Calculated properties

Task: estimate the DFT (r2SCAN) result for TlGeTaO5 (Pna21).
Answer: shear modulus 45 GPa and Young's modulus 112 GPa

Task: estimate the DFT (r2SCAN) result for CaPtGa (Pnma).
Answer: shear modulus 25 GPa and Young's modulus 70 GPa

Task: estimate the DFT (r2SCAN) result for RhIr3Sb4Se4 (R3).
Answer: shear modulus 86 GPa and Young's modulus 214 GPa

Q: What does DFT (PBEsol) give for Sc3ZrH4S2 (P3m1)?
A: The shear modulus is 57 GPa and the Young's modulus is 148 GPa.

Q: What does r2SCAN+rVV10 give for CaIn2P2 (P63/mmc)?
A: The shear modulus is 40 GPa and the Young's modulus is 99 GPa.

Q: What does DFT (r2SCAN) give for Li2V3Se4 (P-3m1)?
A: The shear modulus is 42 GPa and the Young's modulus is 103 GPa.

Task: estimate the DFT (r2SCAN) result for BeI2 (Pna21).
Answer: shear modulus 2 GPa and Young's modulus 4 GPa

Q: What does DFT (r2SCAN) give for Li2CuBi (F-43m)?
A: The shear modulus is 29 GPa and the Young's modulus is 73 GPa.

Task: estimate the r2SCAN+rVV10 result for calcite-type InBO3.
Answer: shear modulus 78 GPa and Young's modulus 205 GPa

Task: estimate the r2SCAN+U result for Na2FeO4 (Cmcm).
Answer: shear modulus 20 GPa and Young's modulus 52 GPa

Task: estimate the r2SCAN+rVV10 result for Zr3Al2SiC5 (P63mc).
Answer: shear modulus 136 GPa and Young's modulus 332 GPa

Q: What does DFT (r2SCAN) give for Mg6Cd2SeS7 (P3m1)?
A: The shear modulus is 19 GPa and the Young's modulus is 52 GPa.

Q: What does r2SCAN+U+rVV10 give for Mg3NiO4 (I4/mmm)?
A: The shear modulus is 133 GPa and the Young's modulus is 320 GPa.

Q: What does DFT (r2SCAN) give for BaB2C16 (Cmmm)?
A: The shear modulus is 68 GPa and the Young's modulus is 169 GPa.

Task: estimate the r2SCAN+rVV10 result for KNaCu6S4 (P-3m1).
Answer: shear modulus 14 GPa and Young's modulus 35 GPa

Task: estimate the r2SCAN+rVV10 result for PbCuCrS3 (Cmcm).
Answer: shear modulus 38 GPa and Young's modulus 97 GPa